DFT results

Compound; Space group; System; Functional; Remark; Result
Cr3Si-type Nb₃Rh; -; r²SCAN geometry; DFT-PBEsol; -; "ballistic conductance per unit area across the (001) plane 0.521 ×10¹⁵ S/m²; ballistic conductance per unit area across the (110) plane 0.537 ×10¹⁵ S/m²; ballistic conductance per unit area across the (111) plane 0.562 ×10¹⁵ S/m²"
tetragonal BaNb₇O₉; P4/mmm; r²SCAN geometry; DFT-PBEsol; -; "ballistic conductance per unit area across the (001) plane 0.169 ×10¹⁵ S/m²; ballistic conductance per unit area across the (100) plane 0.397 ×10¹⁵ S/m²; ballistic conductance per unit area across the (110) plane 0.376 ×10¹⁵ S/m²; ballistic conductance per unit area across the (101) plane 0.379 ×10¹⁵ S/m²; ballistic conductance per unit area across the (111) plane 0.372 ×10¹⁵ S/m²"
Li2In; Cmcm; r2SCAN structure, axes c < a < b; DFT-HSE06; -; ballistic conductance per unit area across the (111) plane 0.486 ×10¹⁵ S/m²
Ta₃AlC₂ MAX phase; -; -; RPBE; not checked against measurements; "ballistic conductance per unit area across the (0001) plane 0.0870 ×10¹⁵ S/m²; ballistic conductance per unit area across the (101̄0) plane 0.106 ×10¹⁵ S/m²; ballistic conductance per unit area across the (112̄0) plane 0.107 ×10¹⁵ S/m²; ballistic conductance per unit area across the (101̄1) plane 0.106 ×10¹⁵ S/m²; average Sharvin conductance per unit area over all plane orientations 0.101 ×10¹⁵ S/m²"